CrZrN2 (space group P4/mmm, no. 123) / HSE06 hybrid DFT / calculated band-gap energy 0.00 eV
CoTe (space group P63/mmc, no. 194) / PBE+SOC / calculated band-gap energy 0.00 eV